Computed values

[r2SCAN] amorphous InGaZnO4 of low density (4.75 g/cm³), In atom (neighbours O at 2.05, 2.06, 2.19, 2.25 and 2.31 Å; nearest metal In at 3.20 Å; 2.76 Å from the defect) at interstitial H (charge +1; as a hydroxyl; nearest metals In at 2.8 Å, In at 2.8 Å, Ga at 2.8 Å, In at 2.9 Å and Ga at 2.9 Å) (remark: not checked against measurements; a learned potential made the glass; without the cell's charged background, about 0.2 eV higher per unit of positive charge; with the core hole its sign may differ): initial-state indium 1s core-electron binding energy minus its mean value in the film without defects = 0.68 eV, initial-state In 1s core-level shift (CLS) from the same atom's binding energy in the pristine structure = 0.44 eV